r²SCAN+rVV10 gives Sr3NbO5 [P4/mmm] (remark: the magnetic order is undecided) a largest atomic magnetic moment of 0.31 Bohr magnetons, a μ0M of 0.00 T, an abs((N_↑ − N_↓)/(N_↑ + N_↓)) at EF of 0.00 % and a ferromagnetic stabilization energy relative to the lowest competing magnetic order of -1 meV per magnetic atom. r²SCAN+U gives paramontroseite VO2 [Pnma] a largest atomic magnetic moment of 0.80 Bohr magnetons, a μ0M of 0.36 T and a ferromagnetic stabilization energy relative to the lowest competing magnetic order of 8 meV per magnetic atom. r²SCAN+U gives MgW4O12 [P1, no. 1] a largest atomic magnetic moment of 0.39 Bohr magnetons, a μ0M of 0.00 T and a ferromagnetic stabilization energy relative to the lowest competing magnetic order of -7 meV per magnetic atom. r²SCAN+U predicts that Sr4Ni3O9 [P321, no. 150] (remark: the magnetic order is undecided) has a largest atomic magnetic moment of 1.69 Bohr magnetons, a μ0M of 0.04 T and a ferromagnetic stabilization energy relative to the lowest competing magnetic order of 0.0 meV per magnetic atom. r²SCAN+U predicts that Ti4O5 [I4/m, no. 87] has a largest atomic magnetic moment of 0.88 Bohr magnetons, a μ0M of 0.00 T and a ferromagnetic stabilization energy relative to the lowest competing magnetic order of -256.1 meV per magnetic atom. r²SCAN gives MgZnNiO3 [P3m1, no. 156] (remark: the magnetic order is undecided) a largest atomic magnetic moment of 1.64 Bohr magnetons, a μ0M of 0.00 T and a ferromagnetic stabilization energy relative to the lowest competing magnetic order of 0.0 meV per magnetic atom. r²SCAN+U predicts that Ba4SrFeSb2O12 [Fmm2, no. 42] (remark: the magnetic order is undecided) has a largest atomic magnetic moment of 3.15 Bohr magnetons, a μ0M of 0.00 T and a ferromagnetic stabilization energy relative to the lowest competing magnetic order of -1 meV per magnetic atom. r²SCAN predicts that NbSiO4 [I41/amd, no. 141] has a largest atomic magnetic moment of 0.54 Bohr magnetons, a μ0M of 0.00 T and a ferromagnetic stabilization energy relative to the lowest competing magnetic order of -13 meV per magnetic atom. r²SCAN gives MnTi2O4 [Pnnm, no. 58] a largest atomic magnetic moment of 3.90 Bohr magnetons, a μ0M of 0.45 T and a ferromagnetic stabilization energy relative to the lowest competing magnetic order of 5 meV per magnetic atom. r²SCAN gives Co3Ni [Pm-3m, no. 221] a largest atomic magnetic moment of 2.00 Bohr magnetons, a μ0M of 1.71 T, an abs((N_↑ − N_↓)/(N_↑ + N_↓)) at EF of 66 % and a ferromagnetic stabilization energy relative to the lowest competing magnetic order of 172 meV per magnetic atom. r²SCAN predicts that Ba3Ag [Pnma, no. 62] (remark: the magnetic order is undecided) has a largest atomic magnetic moment of 0.08 Bohr magnetons, a μ0M of 0.05 T and an abs((N_↑ − N_↓)/(N_↑ + N_↓)) at EF of 20 %. r²SCAN+U+rVV10 predicts that W2HCl5 [Cm, no. 8] has a largest atomic magnetic moment of 1.08 Bohr magnetons and a μ0M of 0.00 T. r²SCAN+U gives FeRhO3 [C2/m, no. 12] a largest atomic magnetic moment of 3.65 Bohr magnetons, a μ0M of 0.00 T and a ferromagnetic stabilization energy relative to the lowest competing magnetic order of -191 meV per magnetic atom. r²SCAN predicts that Cr2B3 [Cmcm, no. 63] has a largest atomic magnetic moment of 1.70 Bohr magnetons, a μ0M of 0.00 T and an abs((N_↑ − N_↓)/(N_↑ + N_↓)) at EF of 0.00 %. r²SCAN+U gives Cs2NiO3 [Cmcm] a largest atomic magnetic moment of 1.14 Bohr magnetons, a μ0M of 0.00 T and a ferromagnetic stabilization energy relative to the lowest competing magnetic order of -13 meV per magnetic atom. r²SCAN+U gives FeAlBP3O12 [P-6, no. 174] a largest atomic magnetic moment of 4.02 Bohr magnetons, a μ0M of 0.00 T and a ferromagnetic stabilization energy relative to the lowest competing magnetic order of -5 meV per magnetic atom.